Computed values

Formula & Space group & Functional & Result & experiment \\
\hline
Sn2In3Li3Si & Cc & r2SCAN & net magnetization 0.00 μB/atom & - \\
Sc4Ir7Sn6 & Im-3m & PBE & net magnetization 0.00 μB/atom & - \\
MgPb2F6 & P3m1 & r²SCAN+rVV10 & mean atomic volume 13.3 A^3/atom & - \\
cobaltic fluoride (CoF3) & C2/m & r²SCAN+U & volumetric mass density 3.79 g cm⁻³ & CoF3 (phase not stated): density 3.88 g/cm³ (hexagonal crystals) \\